DFT results

According to PBEsol ΔSCF on r2SCAN+rVV10 geometries, an N atom (bonded to 3 H, and to Si of the surface; donating an H bond to F) of intact adsorbed NH3 on amorphous SiO₂ surface at a coverage of 4.1 F atoms per nm² (surface coverage 0.69 nm⁻²) (remark: its lab check passed, but had no case like this; one small patch, and a learned potential made the glass; the surface is metastable, as it has a lower form) has a N 1s binding energy (referenced to the vacuum level of the adsorbate-free surface, calibrated to one measured line) of 407.31 eV.
According to DFT-HSE06, substitutional palladium on the silicon site (Pd_{Si}) in beta-Si₃N₄ (charge -2, spin 1, about Cs symmetry, nucleus: N with 2 Si at 1.66 Å and 1 Pd at 2.05 Å, 2.05 Å from the atom with the most spin) has a nitrogen-14 hyperfine interaction tensor eigenvalue closest to zero of 17.9 MHz, a ¹⁴N HFC principal value A_ii (second largest in magnitude) of 20.2 MHz, a ¹⁴N HFC tensor principal value of greatest magnitude of 28.3 MHz and a core spin-polarisation contribution to the ¹⁴N Fermi contact term of -3.51 MHz.